DFT results

r2SCAN run on Si, pair made of B at a substitutional site and Pt at a substitutional site (BSi–PtSi), charge 0, Cs but nearly C3v symmetry, local vibrational mode: the highest of 2, mainly a stretch of Si-B finished: harmonic frequency = 613 cm^-1, harmonic frequency calculated in the 64-atom host supercell with one k-point = 636 cm^-1, harmonic LVM frequency for ¹⁰B instead of ¹¹B at the defect B site = 637 cm^-1, ω_harm (²⁸Si → ³⁰Si at one Si 2.05 Å from defect B) = 610 cm^-1